Simulation summary

| Formula | Space group | Case | Functional | Remark | Calculated energy band gap [eV] |
|---|---|---|---|---|---|
| half-Heusler GeNiTi | - | - | sX-LDA | - | 0.18 |
| NbRbS3(110) | Cmc2_1 | 12.2 Å thick layer | DFT (LDA) | doubtful: the cells may differ in a second way, such as a distortion that only some of them made, so their differences needn't come from the stated change | 0.29 |
| V7Mo2 | C2/m | (100) surface, 9.0 Å film | HISS | - | 0.00 |
| Mo2V | Cmcm | - | hybrid DFT (HSE06) | - | 0.00 |
| TaNb2 | Cmmm | (010) surface, 13.9 Å film | hybrid DFT (HSE06) | - | 0.00 |
| α-soda ash | - | - | BLYP | - | 3.28 |
| Ti4Ru5Ge | P4/mmm | (110) surface, 8.6 Å film | hybrid DFT (HSE06) | - | 0.00 |
| Ta3TiC2Sn2 | P3m1 | (11-20) surface, 4.8 Å film | HSEsol+SOC | - | 0.00 |
| Pt2Ni8Ga | C2/m | (110) surface, 3.5 Å film | PBEsol+DMFT | - | 0.00 |
| AgCu3 | P4/nmm | (001) surface, 13.7 Å film | DFT (LDA) | - | 0.00 |
| Ag2CdSeSiTe3(010) | Cm | 17.5 Å thick layer | TASK | - | 1.57 |
| Bi2Ca3Sb(10-10) | P6_3/mcm | 21.5 Å thick layer | DFT (r2SCAN) | - | 0.00 |